DFT results

pre-reaction complex of the gas-phase protolysis InF3 + CH3CH2OH → In(CH3CH2O)F2 + HF, spin multiplicity 1 / ωB97X-D3(BJ) / In-F internuclear distance for the bond broken in going from reactants to products 1.95 Å / bond order (Mayer) of the In–F bond broken on going from reactants to products 0.83 / H-O internuclear distance for the bond broken in going from reactants to products 0.97 Å / bond order (Mayer) of the H–O bond broken on going from reactants to products 0.94 / In–O separation for the bond created by the reaction 2.21 Å / Mayer bond index of the In-O bond that the reaction creates 0.35